With r²SCAN+rVV10, we obtain for Bi2 La1 Pd1 (No. 139) a centroid of the occupied Bi 6s PDOS (EF = 0) of -10.98 eV, a Bi 6p electron count per atom (filled states) of 3.3 and a centroid of the occupied Bi 6p PDOS (EF = 0) of -2.63 eV.
Calculations on Ca1 La1 Se2 (No. 141) with r²SCAN+rVV10 yield an electric field gradient Vzz at Ca of -0.77 ×10²¹ V/m², an asymmetry parameter η of the Ca EFG tensor of 0.00, a magnitude of the Ca quadrupole coupling constant of 0.756 MHz, a max. NQR freq. (Ca) of 0.162 MHz, an electric field gradient Vzz at La of 2.01 ×10²¹ V/m² and an asymmetry parameter η of the La EFG tensor of 0.00.